First-principles data

formula & system & functional & remark & quadrupole coupling C_Q of ⁶⁷Zn [MHz] & field-gradient asymmetry η \\
\hline
amorphous oxide with a metal composition of In:Ga:Zn = 1:1:4 & Zn atom (bonded to 4 O; 3.93 Å from the defect) at interstitial H (charge +1; as a hydroxyl; nearest metals Zn at 2.3 Å, Ga at 2.6 Å, Ga at 2.7 Å, In at 2.9 Å and Zn at 2.9 Å) & r2SCAN & such values missed their lab check; a learned potential made the glass & 19.9 & 0.84 \\